| Compound | Symmetry | Functional | E_form [eV/atom] |
|---|---|---|---|
| F6 Rb1 Ru1 Tl1 | F-43m | r²SCAN | -2.30 |
| Hf1 La2 Rh4 Sn3 | P-4m2 | PET-MAD-S 1.6 (machine-learned potential) | -0.84 |
| Al4 Co1 Ir2 | P4/mmm | MACE-MPA-0 (machine-learned potential) | -0.78 |
| ordered Mg0.25Zn0.75Se | P3m1 | PET-OMat-S (machine-learned potential) | -0.84 |